Simulation summary

Co1 Si1 V1 (F-43m, No. 216), (001) in-plane biaxial strain of +3%, no out-of-plane cell relaxation | LDA | strain energy 33.56 meV per atom | mean in-plane normal stress in the tension-positive convention 13.35 GPa
O4 Si1 Sn1 (P6₃, No. 173), (0001) in-plane biaxial strain of -2% | MACE-MPA-0 (machine-learned potential) | strain energy 2.378 meV per atom | mean in-plane normal stress in the tension-positive convention -0.979 GPa
O6 Ru1 Sr2 Ti1 (P4/mmm, No. 123), (001) in-plane biaxial strain of -2.25% | SevenNet-0 (machine-learned potential) | strain energy 11.58 meV per atom | mean in-plane normal stress in the tension-positive convention -7.035 GPa
PaOBr3 (C2/m), +2.4% shear strain between [100] and [010] | r2SCAN+D3(BJ) | strain energy 0.238 meV per atom | τ_shear 0.107 GPa
Ga1 In2 Se3, freestanding sheet, uniaxially strained by +0.5% along a shortest lattice vector | MACE-MPA-0 (machine-learned potential) | strain energy 0.137 meV per atom | 2D uniaxial stress σ (positive in tension) 0.253 N/m
Mg1 O6 Zn5 (P31m, No. 157), (10-10) in-plane biaxial strain of -1% | LDA | strain energy 1.167 meV per atom | mean in-plane normal stress in the tension-positive convention -1.629 GPa
Hf1 Nb1 O8 Ti1 Zr1 (I-4, No. 82), (001) in-plane biaxial strain of +3.6% | SevenNet-l3i5 (machine-learned potential) | strain energy 33.43 meV per atom | mean in-plane normal stress in the tension-positive convention 12.48 GPa
cubic perovskite BaTiO₃, (001) in-plane biaxial strain of +0.8% | PBEsol | strain energy 1.532 meV per atom | mean in-plane normal stress in the tension-positive convention 2.707 GPa
As3 Rb1 Zn4 (P4/mmm, No. 123), under uniaxial strain of +0.8% in the [110] direction | PBEsol | strain energy 0.124 meV per atom | uniaxial stress σ (positive in tension) 0.303 GPa
VW3 (Cmmm), +0.5% biaxial strain in the (001) plane | PET-MAD-S 1.6 (machine-learned potential) | strain energy 0.957 meV per atom | mean in-plane normal stress in the tension-positive convention 1.999 GPa
C2 N3 Nb3 Zr2 (Cm, No. 8), under uniaxial strain of +4.5% in the [100] direction | r2SCAN (remark: doubtful: it includes the strain energy of another functional's geometry) | strain energy 18.58 meV per atom
Co1 Cu1 (P-6m2, No. 187), uniaxial [11-20] strain of +2%, laterally clamped | CHGNet 0.3.0 (machine-learned potential) | strain energy 2.172 meV per atom | uniaxial stress σ (positive in tension) 3.496 GPa
Bi2 Sn3 (Pn-3m, No. 224), uniaxial [111] strain of +4.5%, laterally clamped | PBE | strain energy 8.217 meV per atom | uniaxial stress σ (positive in tension) 1.488 GPa
Hf1 Pt1 S2 Se2 (Pm, No. 6), shear strain of +3% between the [010] and [100] directions | r2SCAN+rVV10 | strain energy 0.636 meV per atom | τ_shear 0.305 GPa
Ag1 W3 (P2/m, No. 10), under uniaxial strain of -2% in the [010] direction | EAM (force field) | strain energy 6.468 meV per atom | uniaxial stress σ (positive in tension) -6.128 GPa
SnO, sheet, +2.25% uniaxial strain in its plane, at right angles to a shortest lattice vector | PBE | strain energy -0.115 meV per atom | 2D uniaxial stress σ (positive in tension) -0.052 N/m
N1 V1 (P6₃mc, No. 186), (0001) in-plane biaxial strain of +0.5% | PET-MAD-S 1.6 (machine-learned potential) | strain energy 0.352 meV per atom | mean in-plane normal stress in the tension-positive convention 1.061 GPa
Ga1 In1 O3 (Cm, No. 8), under uniaxial strain of -1.5% in the [010] direction | PET-OMat-S (machine-learned potential) | strain energy 1.594 meV per atom | uniaxial stress σ (positive in tension) -2.729 GPa
Nb1 O8 Ti3 (Pmm2, No. 25), shear strain of +2.25% between the [010] and [100] directions | MACE-MPA-0 (machine-learned potential) | strain energy 0.670 meV per atom | τ_shear 0.528 GPa
InGaN2 (P3m1), +0.75% uniaxial strain along [1-100] | PBEsol | strain energy 0.421 meV per atom | uniaxial stress σ (positive in tension) 1.449 GPa
Bi1 Sb3 Te6 (Cm, No. 8), (001) in-plane biaxial strain of +2% | PBE+D3(BJ) | strain energy 3.581 meV per atom | mean in-plane normal stress in the tension-positive convention 0.828 GPa
rutile (TiO₂), (001) in-plane biaxial strain of +1.5% | Buckingham (force field) | strain energy 6.225 meV per atom | mean in-plane normal stress in the tension-positive convention 6.431 GPa
GaS, sheet, +2.4% biaxial strain in its plane | PET-OMat-S (machine-learned potential) | strain energy 9.753 meV per atom | mean in-plane 2D stress (positive = tensile) 2.132 N/m
Ag1 Au1 Cu2 La4 Se8 (P2, No. 3), under uniaxial strain of -3% in the [010] direction | PET-OMat-S (machine-learned potential) | strain energy 2.446 meV per atom | uniaxial stress σ (positive in tension) -1.070 GPa
MgZnSn2O6 (Pm), +0.5% uniaxial strain along [010] | PET-OMAD-S (machine-learned potential) | strain energy 0.076 meV per atom | uniaxial stress σ (positive in tension) 0.394 GPa
21R-SiC, (11-20) in-plane biaxial strain of +1.5% | LDA (remark: doubtful) | strain energy 7.865 meV per atom
CoNiSi4 (P4/mmm), -4.5% biaxial strain in the (001) plane | SevenNet-0 (machine-learned potential) | strain energy 9.791 meV per atom | mean in-plane normal stress in the tension-positive convention -3.286 GPa
N4 O4 Ta3 V1 (Cm, No. 8), uniaxial [010] strain of +3%, laterally clamped | SevenNet-l3i5+D3(BJ) (machine-learned potential) | strain energy 11.32 meV per atom | uniaxial stress σ (positive in tension) 8.917 GPa
O4 Si1 Ti1 (C2, No. 5), (001) in-plane biaxial strain of +1% | PET-OMat-S (machine-learned potential) | strain energy 2.038 meV per atom | mean in-plane normal stress in the tension-positive convention 1.570 GPa
In6WO12 (R-3), -1% uniaxial strain along [11-20] | r2SCAN | strain energy 0.695 meV per atom | uniaxial stress σ (positive in tension) -1.618 GPa
Ge1 I1 Sc1 Se2 (I-4m2, No. 119), (001) in-plane biaxial strain of -1.6% | SevenNet-l3i5 (machine-learned potential) | strain energy 3.223 meV per atom | mean in-plane normal stress in the tension-positive convention -1.051 GPa
Eu1 Pb1 Se1 Te1 (R3m, No. 160), (0001) in-plane biaxial strain of +0.75% | SevenNet-0 (machine-learned potential) | strain energy 0.618 meV per atom | mean in-plane normal stress in the tension-positive convention 0.403 GPa